With PET-OMAD-S (machine-learned potential), we obtain for tetragonal VTiCN (P4/mmm) a lowest zone-center optical phonon frequency (negative if imaginary) of 228.8 1/cm. Calculations on rhombohedral HfSi₅C₆ (R3) with PET-OMAD-S (machine-learned potential) yield a lowest zone-center optical phonon frequency (negative if imaginary) of 132.1 1/cm. With DFT-LDA, we obtain for orthorhombic LiSbS₂ (Pmmm) a lowest zone-center optical phonon frequency (negative if imaginary) of -82.75 1/cm. Calculations on CuCo3 (R-3m) with EAM (force field) yield a lowest zone-center optical phonon frequency (negative if imaginary) of 87.67 1/cm. Calculations on a sheet of Sb2S3 with DFT (PBEsol) yield a lowest zone-center optical phonon frequency (negative if imaginary) of 55.45 1/cm. With DFT (PBEsol), we obtain for rhombohedral ordered Mg₀.₅Zn₀.₅O (R3m) a lowest zone-center optical phonon frequency (negative if imaginary) of 75.32 1/cm, an average electronic part of the relative permittivity of 3.912 and a long-wavelength refractive index n_∞ averaged over polarisation directions of 1.978. Calculations on Cu3In2AlO6 (P-3m1) with SevenNet-l3i5 (machine-learned potential) yield a lowest zone-center optical phonon frequency (negative if imaginary) of 34.08 1/cm. Calculations on orthorhombic ordered Sn₀.₅Ge₀.₅O₂ (Cmmm) (at p = 2.5 GPa) with SevenNet-l3i5 (machine-learned potential) yield a lowest zone-center optical phonon frequency (negative if imaginary) of 113.8 1/cm. With DFT (PBE), we obtain for cubic nickel disilicide (Fm-3m) (under uniaxial strain of +1% in the [111] direction) a lowest zone-center optical phonon frequency (negative if imaginary) of 287.6 1/cm. Calculations on tetragonal Cr₂CN (P4/mmm) with SevenNet-l3i5 (machine-learned potential) (remark: not the ground state) yield a lowest zone-center optical phonon frequency (negative if imaginary) of -244.9 1/cm. With SevenNet-0+D3(BJ) (machine-learned potential), we obtain for α-calcium difluoride (+1% isotropic strain within the (001) plane) a lowest zone-center optical phonon frequency (negative if imaginary) of 204.9 1/cm. With DFT (PBE), we obtain for trigonal GaBNP (P3m1) (at p = 15 GPa) a lowest zone-center optical phonon frequency (negative if imaginary) of 151.1 1/cm. Calculations on ZrSiC2 (P63mc) with MACE-MPA-0 (machine-learned potential) yield a lowest zone-center optical phonon frequency (negative if imaginary) of 58.97 1/cm. Calculations on Hf2BO (R-3m) with MACE-MPA-0 (machine-learned potential) yield a lowest zone-center optical phonon frequency (negative if imaginary) of 85.64 1/cm. Calculations on orthorhombic BC₂N (P222₁) (under uniaxial strain of +2% in the [001] direction) with DFT (PBEsol) yield a lowest zone-center optical phonon frequency (negative if imaginary) of 682.3 1/cm and an average electronic part of the relative permittivity of 5.700. Calculations on tetragonal ordered Sn₀.₂₅Si₀.₇₅O₂ (P-4m2) with rigid-ion Morse (force field) yield a lowest zone-center optical phonon frequency (negative if imaginary) of -58.67 1/cm. Calculations on cubic NiV₂ (Fm-3m) with PET-OMat-S (machine-learned potential) yield a lowest zone-center optical phonon frequency (negative if imaginary) of 216.6 1/cm. Calculations on tetragonal ordered K₀.₄Na₀.₆Cl (I4/mmm) with DFT (PBEsol) yield a lowest zone-center optical phonon frequency (negative if imaginary) of 41.36 1/cm, an average electronic part of the relative permittivity of 2.480, a long-wavelength refractive index n_∞ averaged over polarisation directions of 1.575 and a birefringence (n_e − n_o) of -0.007. Calculations on rhombohedral ordered In₀.₅Ga₀.₅Se (R3m) (same cell size and shape as InGaS₂) with SevenNet-0+D3(BJ) (machine-learned potential) yield a lowest zone-center optical phonon frequency (negative if imaginary) of 30.66 1/cm. Calculations on tetragonal ordered W₀.₇₅Mo₀.₂₅O₃ (P4) with MACE-MPA-0 (machine-learned potential) yield a lowest zone-center optical phonon frequency (negative if imaginary) of -100.5 1/cm. With Tersoff (force field), we obtain for wurtzite ZnO (P63mc) (-1.5% uniaxial strain along [11-20]) a lowest zone-center optical phonon frequency (negative if imaginary) of 92.37 1/cm. Calculations on a sheet of TaS2 (+2.4% biaxial strain in its plane) with PET-OMAD-S (machine-learned potential) yield a lowest zone-center optical phonon frequency (negative if imaginary) of 218.7 1/cm. Calculations on dhcp copper with PET-OMat-S (machine-learned potential) yield a lowest zone-center optical phonon frequency (negative if imaginary) of 75.92 1/cm. With DFT (PBE), we obtain for wurtzite indium(III) antimonide (P6₃mc) (+3% biaxial (11-20) strain at constant perpendicular cell length) a lowest zone-center optical phonon frequency (negative if imaginary) of 33.50 1/cm. With WC, we obtain for CdZn2P2 (P-42m) a lowest zone-center optical phonon frequency (negative if imaginary) of -86.68 1/cm. Calculations on TaNb3N4 (C2) with MACE-MPA-0 (machine-learned potential) yield a lowest zone-center optical phonon frequency (negative if imaginary) of 134.9 1/cm. With SevenNet-l3i5 (machine-learned potential), we obtain for monoclinic WNbVSi₆ (P2) a lowest zone-center optical phonon frequency (negative if imaginary) of 97.14 1/cm. With PET-OMat-S+D3(BJ) (machine-learned potential), we obtain for Cd2SeTe (R3m) (-2.4% biaxial strain in the (0001) plane) a lowest zone-center optical phonon frequency (negative if imaginary) of 23.41 1/cm. Calculations on nitratine (nitrate of soda) (R-3c) (-2% isotropic strain within the (0001) plane) with DFT (PBE) yield a lowest zone-center optical phonon frequency (negative if imaginary) of 70.04 1/cm, an average electronic part of the relative permittivity of 2.222, a long-wavelength refractive index n_∞ averaged over polarisation directions of 1.491 and a birefringence (n_e − n_o) of -0.226. As measured, unstrained NaNO3 (nitratine, R-3c) has a refractive index of 1.5 (at 589 nm, mean refractive index). As measured, unstrained NaNO3 (nitratite, R-3c) has a size of the birefringence of 0.251 (at 589 nm, uniaxial negative). Calculations on tetragonal mercury(II) fluoride (P4₂/mnm) with PBEsol+D3 (remark: doubtful: it relaxed to a cell whose proportions differ from the given one's by over 8%) yield a lowest zone-center optical phonon frequency (negative if imaginary) of -54.10 1/cm. With PBE+U, we obtain for a 2D form of nickel dichloride (biaxial in-plane strain ε = +2.4%) a lowest zone-center optical phonon frequency (negative if imaginary) of 147.4 1/cm. Calculations on monoclinic In₆PAs₅ (Cm) with MACE-MPA-0 (machine-learned potential) yield a lowest zone-center optical phonon frequency (negative if imaginary) of 45.06 1/cm.